Simulation summary

hexagonal boron nitride, Si substitutional on B paired with a B vacancy, at the measured lattice, charge -3, spin 1/2, about C1 symmetry, nucleus: N with 2 B at 1.41 to 1.45 Å and 1 Si at 1.71 Å, 1.71 Å from the atom with the most spin by DFT-HSE06 → principal ¹⁴N hyperfine value (smallest in size) 3.61 MHz, principal ¹⁴N hyperfine value (middle in size) 3.75 MHz, principal ¹⁴N hyperfine value (largest in size) 9.26 MHz, core-polarization part of the isotropic ¹⁴N hyperfine coupling -1.51 MHz
alpha-cristobalite SiO$_{2}$ (101) surface carrying 4.9 × 10¹⁴ single silanols/cm², band of the skeletal bend at N bonded to two C and Hf (mixed with the skeletal bend at Hf bonded to three N and two O; bend of OH bonded to Hf and Si; the 3rd highest in wavenumber of 3 such; one mode per cell) at the reacting site after the step O-H* + Hf(NEt2)4 → O-Hf(NEt2)3* + HNEt2, supercell cross-section 1.6 nm² by DFT-PBEsol (remark: such values missed their lab check in r2SCAN+rVV10; the product may have lower forms) → harmonic wavenumber 387 cm-1
Mg_Al near the a-Al$_{2}$O$_{3}$/a-InGa$_{3}$Zn$_{2}$O$_{8}$ interface, z = 0.0 Å into a-InGa$_{3}$Zn$_{2}$O$_{8}$ (z = 0 at interface 1), bonding neighbors: 5 O by DFT-HSE06 (remark: one site in one model; the glass itself may hold the carrier; involves a charge at which the stack's own anions bond to each other; this method missed its lab check; includes rebonding) → mass-weighted displacement ΔQ between the charge states (+1/-1) 9.6 amu^½ Å
bare Mo(110) surface, C atom (bonded to 2 H, N and C; one of 4 alike) of intact adsorbed Zr(NEtMe)4, coverage = 0.65/nm2 by r²SCAN on r²SCAN+rVV10 geometries → Bader charge of C (ground state) 0.33 e, Bader charge of C (with the core hole, counting its charge) -0.76 e, adsorbate's gain of Bader electrons with the core hole (which overstates the charge transfer) 0.57, range of the initial-state C 1s shifts over the like atoms (highest less lowest) 0.46 eV
fluorinated MgO(111), with 13.1 bridging F per nm², recoil ejection of MgF3 from the surface, 19.11 eV recoil along the outward surface normal applied to MgF$_{3}$ as a unit, bridging ligands included, 3 Mg-O and 6 F-Mg surface bonds, Mg 0.96 Å beneath the topmost atom, 0.91 nm² supercell, T = 0 K, single MD trajectory by r²SCAN molecular dynamics → magnetic moment within the MgF3's atomic spheres (at 74.6 fs) 0.00 μB
zinc-blende InP in F-43m, K on In's site, charge -2, K relaxed off the site, no free-carrier scattering, 1e20 defects/cm³ by r²SCAN + T-matrix and Boltzmann transport (remark: this method missed its lab check on dopants that give free carriers; the defect's scattering is probably a little low) → mean phonon-defect scattering rate from the force-constant change alone (0.5 THz) 0.33 ns⁻¹, mean phonon-defect scattering rate from the force-constant change alone (1 THz) 110 ns⁻¹, mean phonon-defect scattering rate from the force-constant change alone (1.5 THz) 99 ns⁻¹, mean phonon-defect scattering rate from the force-constant change alone (2 THz) 76 ns⁻¹, mean phonon-defect scattering rate from the force-constant change alone (3 THz) 53 ns⁻¹
hydroxylated α-Al2O3(0001), with 15.3 bridging OH per nm², band of the antisymmetric Al-C stretch of CH3 bonded to Al (one mode per cell) at the reacting site after the step O-SiMe3* + AlMe3 → O-AlMe2* + SiMe4 (earlier: SiMe3(NMe2) binds at O-H and loses NMe2 as HNMe2), 1.4 nm² cell by r²SCAN+rVV10 (remark: not checked against measurements; the product may have lower forms; less sure, as it couples to atoms that were held) → infrared intensity (per cell, field normal to the surface) 0.3 km/mol
bare CoSi2(111), ending in a Si-Co-Si trilayer, ordered monolayer of the phosphonic acid C12H27O3P (R-PO(OH)2 → RPO3H* + ½ H2, R = dodecyl), areal density 3.28 nm⁻², 2-molecule supercell by rev-vdW-DF2 (remark: not checked against measurements) → reaction energy per molecule (from the uncoated surface and the gas, negative if favourable) -2.84 eV, reaction energy per area (from the uncoated surface and the gas, negative if favourable) -9.3 eV/nm², work function of the uncoated surface 5.31 eV